DFT results

PBEsol predicts that galena (PbS) (-0.75% uniaxial strain along [001]) has a wavenumber of the lowest-lying optical phonon at the Brillouin zone centre (negative if imaginary) of 72.44 cm-1. WC gives AgSn [P63/mmc] (remark: doubtful) an average Fermi velocity of 10.93 10⁵ m/s. PBEsol predicts that In5P2As3 [Imm2] (remark: doubtful: it includes the strain energy of another functional's geometry) has a ΔHf of -0.18 eV/atom. PBE gives MgZnO2 [P3m1] (+1.6% biaxial strain in the (0001) plane, other dimensions held) a directionally averaged hole effective mass (harmonic mean) of 0.904 m₀, a strain energy of 5.443 meV per atom and an average in-plane normal stress (+ tensile, − compressive) of 4.326 GPa. r2SCAN gives a sheet of WMoS2Se2 (+2.25% biaxial strain in its plane) a calculated lowest direct bandgap of 1.406 eV. HSE06@PBE gives zinc-blende ZnO (-1.5% uniaxial strain along [111]) a calculated lowest direct bandgap of 2.427 eV. When unstrained ZnO (zinc blende, F-43m) is measured, the band gap is 3.27 eV. EAM (force field) predicts that W5Ta [Cmmm] has a volume of 16.1 Å3/atom. LDA (VWN) gives Y2ScInN4 [R3m] a calculated lowest direct bandgap of 1.408 eV. PBEsol gives Ni3Zn3GaSb [Amm2] (-1.2% biaxial strain in the (001) plane) a length of lattice vector a of 4.175 angstrom, a cell length b of 5.352 angstrom, a length of lattice vector c of 9.610 angstrom, a ρ of 8.720 g/cm^3, a ⟨dNN⟩ of 2.495 angstrom and a shortest center-to-vertex distance in the Ga coordination polyhedron of 2.464 angstrom. PBE predicts that Na2Be3S4 [P-6m2] (+2.4% biaxial strain in the (0001) plane, other dimensions held) (remark: doubtful) has a directionally averaged hole effective mass (harmonic mean) of 0.801 m₀. vdW-DF2 predicts that Sr2BiTaO6 [P4/mmm] (remark: doubtful: it includes the strain energy of another functional's geometry) has a ΔHf of -2.68 eV/atom. AM05 predicts that Cu2InGaO4 [C2/m] (at 2.5 GPa) (remark: doubtful) has a directionally averaged hole effective mass (harmonic mean) of 2.734 m₀. MACE-MPA-0 (machine-learned potential) predicts that Sr2TiVTe6 [P-3m1] (remark: without LO-TO splitting) has a top zone-centre optical mode of 210 cm-1. PBE predicts that In2GaAlO6 [Cm] (+3% biaxial strain in the (001) plane, other dimensions held) has a calculated band gap of 1.18 eV. rigid-ion Morse (force field) predicts that t-ZrO2 (-0.75% uniaxial strain along [110]) (remark: doubtful) has a strain energy of 1.250 meV per atom and a σ (uniaxial, tension positive) of -4.857 GPa. PBEsol gives CoIr2Ni5Si8 [Pm] a N(E) within ~0.4 eV of EF of 0.300 states/eV per atom. WC predicts that Pb2HfTiS6 [Pmm2] has a calculated band gap of 0.55 eV. AM05 predicts that alpha-ZrSi (-2.4% biaxial strain in the (001) plane) has a N(E) within ~0.2 eV of EF of 0.272 states/eV per atom. WC gives Cs3NbO8 [I-42m] an average electron effective mass of 1.89 m₀. PET-OMAD-S (machine-learned potential) gives TaSrSe2 [P-6m2] a ΔHf of -0.72 eV/atom. MACE-MPA-0 (machine-learned potential) gives CoNiCuAl [P4mm] a wavenumber of the lowest-lying optical phonon at the Brillouin zone centre (negative if imaginary) of 164.9 cm-1. r2SCAN+rVV10 gives TaIrCo2 [P4/mmm] a volume of 12.7 Å3/atom. PET-OMat-S+D3(BJ) (machine-learned potential) predicts that cubic diamond (C) (+1.5% biaxial strain in the (111) plane, other dimensions held) has a strain energy of 9.396 meV per atom and an average in-plane normal stress (+ tensile, − compressive) of 17.27 GPa. LDA gives Zn2GaAl3O8 [Cm] an average electron effective mass of 0.30 m₀. LDA predicts that 1T-PtSe2 [P-3m1] (-4.5% biaxial strain in the (0001) plane) has a calculated band gap of 0.00 eV. Experimentally, PtSe2 (1T, P-3m1) has a band gap of 0.62 eV (film, bilayer, scanning tunneling spectroscopy). PBE gives a sheet of HfSe2 (+2.4% uniaxial strain in its plane, at right angles to a shortest lattice vector, other dimensions held) an E_vac − E_CBM of 5.05 eV. r2SCAN predicts that NbSn2 [Fddd] has a calculated band gap of 0.00 eV. Experimentally, it has a band gap of 0 eV (a metal, no gap). PET-MAD-S 1.6 (machine-learned potential) predicts that HfZrB2 [Pmc21] has a volume of 13.2 Å3/atom. r2SCAN predicts that antiperovskite Fe3GaC has a magnetic moment per atom of 1.21 μB/atom. r2SCAN predicts that CdMnTe2 [P-3m1] has a volume of 26.7 Å3/atom. rev-vdW-DF2 gives WHfSe2Te2 [P-6m2] a ρ of 8.576 g/cm^3, a ⟨dNN⟩ of 2.713 angstrom, a length of lattice vector a of 3.593 angstrom, a length of lattice vector c of 13.43 angstrom and an average nearest-neighbor distance at the 6-coordinate Hf site of 2.678 angstrom. LDA+SOC gives MoZrTe4 [P-6m2] a N(E) within ~0.2 eV of EF of 0.371 states/eV per atom.